With DFT (PBEsol), we obtain for Ni2CoRu3Si4 [P2/m] (remark: doubtful: the cell and its end members may not have kept one structure) an energy of mixing from NiCo2Si2 and NiRu2Si2 in the Pmma structure of -20.28 meV/atom.